DFT results

| Formula | Functional | Energy of formation [eV per atom] | expt. |
|---|---|---|---|
| beta-Cs2SO4 | LAK | -2.08 | formation enthalpy = -339.38 kcal/mol, or -2.1024 eV/atom (II, single crystal) |